Simulation summary

C2SiZr3 in P63/mmc, Ga substituting for Si (Ga_{Si}), substituted fraction x = 1/8 / DFT (r2SCAN) / cell length a: 3.344 Å / length of lattice vector c: 18.91 Å / ⟨dNN⟩ (dopant site, 6-fold coordination): 2.889 Å / ΔV_atom/V_atom: 0.340 %
Rb2Ba3Cu2Sb2S10 in C2/m, neutral Sb-on-S antisite (next to 1 Cu and 1 S), 38-atom cell / DFT (r2SCAN) / M_tot per cell: 1 Bohr magnetons / largest local magnetic moment (spin contribution): 0.218 Bohr magnetons
Y6SiS5 in C2/m / PET-OMat-S (machine-learned potential) / formation energy from the elements: -1.85 eV atom⁻¹
Cu2GdGe2(100) slab in I4/mmm, 4.0 Å thick / hybrid DFT (HSE06) / work function: 4.27 eV
MnPt6Rh in I4/mmm / PBEsol+DMFT / largest long-lived d-shell local moment in the paramagnetic state: 4.154 Bohr magnetons / maximum equal-time d-shell moment: 4.239 Bohr magnetons
AgCu in P4mm, Au substituting for Ag (Au_{Ag}) (site 2 of 5), substituted fraction x = 1/20 / DFT-PBEsol / DOS near EF (about ±0.4 eV): 0.284 states/eV per atom
AlF6Fe in P-31c, neutral Fe vacancy (V_{Fe}), 48-atom host supercell, chemical potentials taken from the elemental phases / DFT-PBEsol (remark: doubtful: this method may have relaxed the cell to another structure than the given one) / ΔEf: 11.04 eV
Ca2Cu3, (10-10)-cut slab, thickness ≈ 11 Å, Li substituted for the outermost Ca / hybrid DFT (HSE06) (remark: doubtful) / DOS near EF (about ±0.2 eV): 0.516 states/eV per atom